Within rev-vdW-DF2, the band of the Si-O stretch of OH bonded to Si (2 modes per cell) at the reacting site before the step Hf-O-H* + SiH(NMe2)3 → Hf-O-SiH(NMe2)2* + HNMe2 (earlier: HfCl4 binds at O-H and loses Cl as HCl, then H2O replaces the grafted group's Cl with OH, releasing HCl (three times)) on α-cristobalite SiO2(101) slab bearing 4.9 single silanols (≡Si-OH) per square nanometer of surface (1.6 nm² per periodic cell) is found to have a mean bond distance of the stretching bonds of 1.629 Å.